[r2SCAN] ZrTiCoSi2 in I-4m2, (100) surface, 5.6 Å film: density of states within about 0.2 eV of the Fermi energy = 0.492 states/eV per atom, spin polarization ratio near the Fermi energy = 8.59 %, highest spin moment of any atom = 1.210 μB
[PBEsol] CuBa2O3(001) slab in Immm, #71, 6.5 Å thick layer (remark: doubtful): density of states within about 0.2 eV of the Fermi energy = 0.111 states/eV per atom
[rev-vdW-DF2] CdI2-type PtSe2, ultrathin sheet, thickness of 3 layers (remark: doubtful): density of states within about 0.2 eV of the Fermi energy = 0.165 states/eV per atom
[r2SCAN] PdTh(001) slab in Pnma, #62, 11.6 Å thick layer: density of states within about 0.2 eV of the Fermi energy = 1.001 states/eV per atom
[PBEsol] ordered NbW0.5Mo0.5(010) slab in Cmmm, #65, 4.5 Å thick layer: density of states within about 0.2 eV of the Fermi energy = 1.077 states/eV per atom
[LDA] FeB-type TiSi(010) slab in Pnma, #62, 7.2 Å thick layer: density of states within about 0.2 eV of the Fermi energy = 0.672 states/eV per atom
[r2SCAN] Ru3NiPt2Al6 in Cmmm, (010) surface, 19.2 Å film (remark: doubtful): density of states within about 0.2 eV of the Fermi energy = 0.328 states/eV per atom
[PBE] B2 CoGa in Pm-3m: density of states within about 0.2 eV of the Fermi energy = 0.627 states/eV per atom, avg. Fermi velocity vF = 2.635 10⁵ m/s